Calculated properties

Crystal	Symmetry	Case	Functional	Density of states within about 0.2 eV of the Fermi energy [states/eV per atom]	Strain-induced change in total energy [meV per atom]	Stress along the uniaxial loading direction (positive for tension) [GPa]
tetragonal Zr-Ru compound Zr5Ru3	P4/mmm	ε_[110] = -1.5%, uniaxial	r²SCAN+SOC	0.647	2.059	-2.388